Simulation summary

Task: estimate the DFT (r2SCAN) result for O_i defect in amorphous In-Ga-Zn oxide, cation ratio In:Ga:Zn = 3:1:1 (at a site where it rests at charge 0 as a peroxide ion, with O bonded to Zn at 2.01 Å, Zn at 2.01 Å, Zn at 2.09 Å, and O bonded to Zn at 1.95 Å, In at 2.42 Å, Zn at 2.46 Å) (remark: a learned potential made the glass; not checked against measurements, and a related check on crystals missed; a single hole may be bound too weakly; one site in one model).
Answer: (0/-1) CTL below the CBM 0.60 eV, (-1/-2) CTL below the CBM 0.76 eV, (0/-1) CTL above the VBM 0.71 eV and (-1/-2) CTL above the VBM 0.54 eV

Q: What does PBEsol ΔSCF on r2SCAN geometries give for the In$_{\mathrm{Si}}$-Li$_{\mathrm{i}}$ complex in Si (charge 0, atom: Si with 3 Si at 2.32 to 2.33 Å and 1 In at 2.46 Å, 2.5 Å from the defect) (remark: such values missed their lab check; one k-point can split like atoms by about 0.3 eV; the frozen core may make Si's shifts 10 to 20% too large)?
A: The Si 2p core-level binding energy shift from the defect-free crystal is -0.39 eV.

Task: estimate the PBE0-D3(BJ) result for gaseous SnBr (remark: spin-orbit coupling is treated only roughly).
Answer: dipole moment μ 2.39 D, energy of the highest-lying occupied molecular orbital -5.00 eV, calculated HOMO–LUMO gap 1.80 eV, ZPE 1.5 kJ mol⁻¹, S°_298 265 J/(mol K) and harmonic frequency of the strongest IR band 243 cm⁻¹

Q: What does a collision-limit estimate on ωB97M(2)//PBE0-D3(BJ) with Lindemann falloff give for the gas-phase reaction MoO2F2 → MoO2F + F (remark: not checked against measurements)?
A: The log10(k$_{max}$ / s⁻¹) at 300 °C in 100 Pa N$_{2}$, with k$_{max}$ an upper bound on the rate constant is -32.7.

Task: estimate the DD-PBE0 on HSE06 geometries result for Fe$_{\mathrm{i}}$ in GaN (charge +3, spin 5/2, about C3v symmetry).
Answer: combined contribution of all iron atoms to the net spin magnetisation 3.75 electrons, combined contribution of all gallium atoms to the net spin magnetisation 0.06 electrons and combined contribution of all nitrogen atoms to the net spin magnetisation 1.19 electrons

Task: estimate the r2SCAN ΔSCF on r2SCAN+rVV10 geometries result for a C atom (bonded to 2 H, N and C, and to Hf of the surface) of intact adsorbed Hf(NEtMe)4 on clean monoclinic HfO$_{2}$($\bar{1}$11) slab (coverage 0.76 per nm²) (remark: not checked against measurements).
Answer: C 1s chemical shift referenced to the carbon atom bonded to 2 H, N and C in the free tetrakis(ethylmethylamido)hafnium molecule 0.07 eV, initial-state part of the C 1s shift (relative to C bonded to 2 H, N and C in gaseous Hf(NEtMe)4) 1.49 eV and final-state (screening) part of the C 1s shift (relative to C bonded to 2 H, N and C in gaseous Hf(NEtMe)4) -1.42 eV

Q: What does r2SCAN+rVV10 give for a single bismuth atom adsorbed on a suspended GaS monolayer (remark: such values missed their lab check)?
A: The (+2/+1) CTL above the VBM is -0.82 eV, the (+2/+1) CTL below the CBM is 3.63 eV, the ε(+2/+1) vs. vacuum is -7.31 eV, the (+1/0) CTL above the VBM is 1.06 eV, the (+1/0) CTL below the CBM is 1.75 eV and the ε(+1/0) vs. vacuum is -5.44 eV.

Q: What does hybrid DFT (HSE06) give for O$_{\mathrm{C}}$ in 4H-SiC (in its lowest form at each charge) (remark: not checked against measurements)?
A: The relaxation volume ΔV$_{rel}$ of the +2 charge state, Fermi energy at the valence band edge is -1.5 Å³, the trace of the relaxation volume tensor for q = +2, E$_{F}$ at the CBM is -0.7 Å³, the dΔE_f/dε for (001) in-plane biaxial strain (positive in tension), q = +2, ε$_{F}$ = 0 at the VBM is -37 meV/% and the formation energy change per unit tensile strain under [100] uniaxial stress, q = +2, E$_{F}$ at the valence band maximum is -15 meV/%.

Q: What does DFT (LDA) give for tetragonal (P42/nmc) HfO2 with Ce on 12.5% of the cation sites (stress-free, one quasi-random Hf28Ce4O64 cell) (remark: not checked against measurements; the tetragonal cell is distorted, and is tetragonal only on average)?
A: The calculated VBM–CBM gap (counting any defect levels) is 2.1 eV.

Task: estimate the DFT-PBEsol result for Mn_Rh at the 60° 1/2⟨110⟩ dislocation in Rh [Fm$\bar{3}$m, No. 225] (Burgers vector 1/2⟨110⟩, line along ⟨110⟩, glide plane (111), one defect per 8.0 Å of line).
Answer: nearest-neighbor distance of Mn in the bulk 2.65 Å, q_Löwdin(Mn), bulk 0.50 e and Hirshfeld magnetic moment of Mn in the bulk 2.68 μB

Task: estimate the HSE06 on r2SCAN+rVV10 geometries result for polar orthorhombic (Pca21) ZrO2 ((011) film at 0% biaxial strain) (remark: not checked against measurements).
Answer: calculated VBM–CBM gap 5.5 eV

Task: estimate the r2SCAN+rVV10 result for EtCOOH adsorbed on amorphous SiO2 with 2.1 OSiMe3 and 2.1 OH per nm² (coverage 0.69 per nm², intact) (remark: distant slab atoms move, so it may depend on the cell's size; one small patch, and a learned potential made the glass; the surface is metastable, as it has a lower form; at best metastable, as a reacted form is lower in r2SCAN+rVV10).
Answer: E$_{def}$(surface) 0.22 eV, adsorbate strain energy (distortion/interaction analysis) 0.09 eV, interaction term of the adsorption energy, with adsorbate and surface in their deformed geometries -1.11 eV and dispersion component of the adsorption energy from the nonlocal correlation functional -0.35 eV

Q: What does r2SCAN-D4//ωB97X-D3(BJ) give for gaseous Sn(OH)(dmap) (name: (1-dimethylamino-2-propoxo)(hydroxo)tin) (remark: not checked against measurements; the ion is at best metastable; a dipole-bound anion wouldn't show in this basis)?
A: The AEA with rearrangement upon electron attachment is 0.08 eV.

Q: What does ωB97M-V/C-PCM//B3LYP-D4 give for the aqueous cleavage of the Si-P bond of SiH2(OH)-PH2 (a cluster model of phosphorus-doped silicon) by water (3 further explicit waters, in pure water, an alternative to the lowest path found, direct path with no adduct) (remark: this method missed its lab check; rough, as a constrained structure stands in for a saddle)?
A: The maximum Gibbs energy rise from the reactants or any minimum to a later transition state at 25 °C is 119.4 kJ mol⁻¹.

Q: What does DFT (r2SCAN) give for the Σ57 (871)[-111] symmetric tilt grain boundary in fcc Al (remark: not checked against measurements)?
A: The Griffith work of fracture of the perfect crystal on the boundary planes is 2.25 J/m².

Task: estimate the DFT (r2SCAN) result for SnRhHf [P$\bar{6}$2c, No. 190] (r2SCAN structure).
Answer: ⟨v$_{F}$⟩ 2.78 ×10⁵ m/s

Task: estimate the PBE0-D3(BJ)//ωB97X-D3(BJ) result for the gas-phase dissociation AsMe2(SMe) → AsMe2 + SMe (remark: not checked against measurements).
Answer: bond dissociation energy (BDE) at 0 K 2.59 eV

Task: estimate the ωB97X-D3(BJ) result for SiH(CH$_{3}$)$_{3}$ + Zn(C$_{2}$H$_{5}$)$_{2}$ → Si(CH$_{2}$CH$_{3}$)(CH$_{3}$)$_{3}$ + ZnH(C$_{2}$H$_{5}$) (gas-phase ligand exchange).
Answer: d(Si–C) of the new bond in the first product 1.88 Å, Mayer's bond order for the new silicon-carbon bond in the first-listed product 1.07, charge on Si in the first product from Hirshfeld population analysis 0.38 e, length of the newly formed Zn–H bond in the second product 1.54 Å, second-product Mayer bond order for the newly created Zn–H bond 0.94 and Hirshfeld atomic charge of Zn in the second reaction product 0.41 e

Task: estimate the DFT (r2SCAN) result for Ni at the Σ3 (111)[1-10] symmetric tilt grain boundary in bcc W (substituting for W 2.0 Å from the boundary plane, one solute atom per 0.70 nm²) (remark: this method missed its lab check).
Answer: ΔE$_{seg}$ (bulk W substitutional reference, negative = exothermic segregation) -0.75 eV

Task: estimate the r2SCAN ΔSCF on r2SCAN+rVV10 geometries result for a surface Al atom (bonded to 4 O; 2.4 Å below the adsorbate-free surface's top heavy atom) beside reacted SiCl4 (split into Cl2Si (on O) and 2 × Cl (on Al)) on bare, unpassivated amorphous Al$_{2}$O$_{3}$ (coverage 0.90 per nm²) (remark: its lab check passed, but had no case like this; one small patch, and a learned potential made the glass; its calibration, in a metal, may not carry over; other products may be lower).
Answer: Al 2p3/2 core-electron binding energy (CEBE) from the adsorbate-free substrate's vacuum level on a scale anchored to one measured line 80.64 eV

Task: estimate the ωB97M(2)//PBE0-D3(BJ) result for the gas-phase reaction Rh(EtCp)(C2H4)2 + NH3 → Rh(NH2)(C2H4)2 + EtCpH (remark: not checked against measurements).
Answer: enthalpy change of the reaction at 298 K 238.6 kJ mol⁻¹

Task: estimate the DFT (r2SCAN) result for an O atom (bonded to 3 Ga; 3.61 Å from the defect) at interstitial H (charge -1; as a hydroxyl; nearest metals Ga at 2.5 Å, Ga at 2.6 Å, Ga at 2.6 Å, Ga at 2.7 Å and Ga at 3.0 Å) in Ga$_{2}$O$_{3}$ with an amorphous structure (remark: such values missed their lab check; a learned potential made the glass; metals trap two of the electrons, and in HSE06 such forms are almost never as stable as charge +1).
Answer: ¹⁷O QCC (C_Q) 4.38 MHz and asymmetry parameter of the nuclear quadrupole interaction 0.32

Q: What does HSE06 on r2SCAN geometries give for an O atom (neighbours Ga at 1.86 Å (which has 5 O), Ga at 1.94 Å (5 O), Zn at 1.99 Å (5 O), Zn at 2.16 Å (5 O); 2.51 Å from the defect) at interstitial H (charge 0; as H on metal; nearest metals Zn at 1.7 Å, Zn at 2.4 Å, Ga at 2.6 Å, Zn at 2.9 Å and Ga at 3.0 Å) in amorphous Ga-Zn oxide (Ga:Zn = 1:1) (remark: a learned potential made the glass; this form is never the stable one in HSE06)?
A: The s-channel spin population in the atom's projector augmented-wave sphere is 0.005 electrons and the p spin population ρ$_{p}$ inside the atom's PAW sphere is 0.081 electrons.

Task: estimate the optB88-vdW//rev-vdW-DF2 result for Cu(hfac)(vtms) adsorbed on Al-terminated θ-CuAl2(001) precovered with 15.9 Al per nm² (1.83 nm² cell, hfac: hexafluoroacetylacetonate, vtms: vinyltrimethylsilane, SiC5H12) (remark: the same calculation in rev-vdW-DF2 missed its lab check on clean surfaces; the surface itself rearranges; a bond is so stretched that an adsorbate may be little more than its pieces; an adsorbed state may be short-lived; it may split as it lands).
Answer: adsorption energy, with more negative values meaning stronger binding -3.26 eV and adsorption energy relative to that on the clean surface (positive = destabilized) 0.42 eV